Simulation summary

compound, symmetry, method, magnetization M [Bohr magnetons per atom]
ordered AuCd0.75Zn0.25, #51, r²SCAN, 0.0